DFT results

With r2SCAN with semicore states, we obtain for a Zn atom (bonded to 4 O at 1.94 to 2.02 Å) in amorphous InGaZnO$_{4}$ (a-InGaZnO$_{4}$) (melt-quench model no. 7, without defects) (remark: such values missed their lab check; a learned potential made the glass) a C_Q (e²qQ/h) of ⁶⁷Zn of -12.2 MHz.